Calculated properties

1. MgSe7TeZn7 [P3m1, #156]: PET-OMAD-S (machine-learned potential) bulk modulus 57 GPa
2. intermetallic WCoNi2 [I4/mmm, #139]: HSE06 (remark: doubtful: it includes the strain energy of another functional's geometry) formation energy 0.26 eV/atom
3. C4H10NO5Re [Pca2_1, #29], at a pressure of 1.5 GPa: HSEsol+SOC theoretical smallest direct gap 5.187 eV
4. CsOsF6 (cesium osmium fluoride) [R-3m, #166]: r2SCAN bulk modulus 18 GPa
5. Mn6RuPd [Pm-3]: LDA (remark: not the ground state; doubtful: it includes the strain energy of another functional's geometry) formation energy 0.72 eV/atom
6. intermetallic LiTaOsSn [F-43m, #216]: PET-OMAD-S (machine-learned potential) volume 15.5 Å³/atom
7. C18H10Cl2 [P-1, #2], at a pressure of 1 GPa: rVV10 (remark: doubtful: the cell isn't fully relaxed) mean electron effective mass 4.34 m_e
8. InGaPAs [Cm], +2% uniaxial strain along [001]: r2SCAN lattice constant a 13.55 Å, lattice constant b 4.064 Å, lattice constant c 7.221 Å, density 4.924 g/cm³, mean distance to the nearest neighbour 2.451 Å, shortest distance from In to its first shell of neighbours 2.521 Å